DFT results

compound  symmetry  system  theory  remark  result
otherwise clean Si(001)-2×1  -  band of the Si-H stretch of SiH bonded to three Si (2 modes per cell) at the reacting site before the step H* + H* → H2(g) (at the two atoms of one dimer (Si-H and Si-H)), 2.4 nm² cell  rev-vdW-DF2  -  harmonic wavenumber (intensity-weighted mean) 2087 cm-1
α-quartz silicon dioxide  P3_221  Al(Si)-C(Si) complex, charge -1, C1 symmetry, local vibrational mode: the highest of 5, mainly a stretch of O-C  HSE06 at r2SCAN's lattice  its lab check passed, but had no case like this; may lie within the host's longitudinal optical band  harmonic wavenumber 1301 cm-1